[harmonic transition-state theory on RPBE//rev-vdW-DF2] the reaction CO2* → CO* + O* on Ru(0001) precovered with 9.8 CO per nm², 1.02 nm² cell (remark: the barrier may be too high, as the path starts above the reactants' lowest state; the reactant is unbound in this method, so this means little): log10 of the forward rate constant in s⁻¹ (200 °C) = -0.9, log10 of the forward rate constant in s⁻¹ (300 °C) = 1.2, log10 of the forward rate constant in s⁻¹ (400 °C) = 2.8
[harmonic transition-state theory on r2SCAN+rVV10//rev-vdW-DF2] acac* + H2O* → Hacac* + OH* on Mo(110), Hacac: acetylacetone (enol), acac: acetylacetonate (remark: the same calculation in rev-vdW-DF2 missed its lab check on barriers): log10 of the forward rate constant in s⁻¹ (200 °C, per site at unit coverages) = 10.4, log10 of the forward rate constant in s⁻¹ (300 °C, per site at unit coverages) = 10.5, log10 of the forward rate constant in s⁻¹ (400 °C, per site at unit coverages) = 10.5, log10 of the backward rate constant in s⁻¹ (300 °C, per site at unit coverages) = 9.6
[harmonic transition-state theory on rev-vdW-DF2] the reaction CCHCHCHCC* → CCCHCHCC* + H* on Al/Ni-terminated NiAl(110) (remark: this method missed its lab check on barriers): log10 of the forward rate constant in s⁻¹ (200 °C) = 3.9, log10 of the forward rate constant in s⁻¹ (300 °C) = 5.5, log10 of the forward rate constant in s⁻¹ (400 °C) = 6.7, log10 of the backward rate constant in s⁻¹ (300 °C, per site at unit coverages) = 5.3
[harmonic transition-state theory on rev-vdW-DF2] the reaction Cu(dmap)2* + H* → Cu(dmap)* + Hdmap* on Al-terminated θ-CuAl2(001), Hdmap: 1-dimethylamino-2-propanol, dmap: 1-dimethylamino-2-propoxide (remark: this method missed its lab check on barriers; an earlier saddle may be higher): log10 of the forward rate constant in s⁻¹ (200 °C, per site at unit coverages) = 0.1, log10 of the forward rate constant in s⁻¹ (300 °C, per site at unit coverages) = 2.3, log10 of the forward rate constant in s⁻¹ (400 °C, per site at unit coverages) = 3.9, log10 of the backward rate constant in s⁻¹ (300 °C, per site at unit coverages) = 4.3
[harmonic transition-state theory on optB88-vdW//rev-vdW-DF2] surface reaction CH3C(CH)O* + O* ⟶ CH3C(C)O* + OH* on the Ni(111) slab (remark: the same calculation in rev-vdW-DF2 missed its lab check on barriers): log10 of the forward rate constant in s⁻¹ (200 °C, per site at unit coverages) = 0.0, log10 of the forward rate constant in s⁻¹ (300 °C, per site at unit coverages) = 2.2, log10 of the forward rate constant in s⁻¹ (400 °C, per site at unit coverages) = 3.8, log10 of the backward rate constant in s⁻¹ (300 °C, per site at unit coverages) = 3.7
[harmonic transition-state theory on r2SCAN+rVV10//rev-vdW-DF2] dissociation of adsorbed CH3F into CH3* and F* on Al-terminated RuAl(100) (remark: the same calculation in rev-vdW-DF2 missed its lab check on barriers; a structure isn't fully relaxed): log10 of the forward rate constant in s⁻¹ (200 °C) = 9.5, log10 of the forward rate constant in s⁻¹ (300 °C) = 10.1, log10 of the forward rate constant in s⁻¹ (400 °C) = 10.6, log10 of the backward rate constant in s⁻¹ (300 °C, per site at unit coverages) = -13.6, log10 of the reaction probability per collision from the gas (300 °C) = -1.6
[harmonic transition-state theory on optB88-vdW//rev-vdW-DF2] cyclo[CH(SiI2)CHCHCHCH](ads) → cyclo[CH(SiI)CHCHCHCH](ads) + I(ads) on the Ni-terminated (100) surface of δ-Ni2Si, indexed with b < a < c (remark: the same calculation in rev-vdW-DF2 missed its lab check on barriers): log10 of the forward rate constant in s⁻¹ (200 °C) = 11.6, log10 of the forward rate constant in s⁻¹ (300 °C) = 11.7, log10 of the forward rate constant in s⁻¹ (400 °C) = 11.8, log10 of the backward rate constant in s⁻¹ (300 °C, per site at unit coverages) = 9.3
[harmonic transition-state theory on rev-vdW-DF2] *CH3CNH → *CH2CNH + *H over Rh(111) (remark: this method missed its lab check on barriers): log10 of the forward rate constant in s⁻¹ (200 °C) = 5.3, log10 of the forward rate constant in s⁻¹ (300 °C) = 6.6, log10 of the forward rate constant in s⁻¹ (400 °C) = 7.5, log10 of the backward rate constant in s⁻¹ (300 °C, per site at unit coverages) = 7.3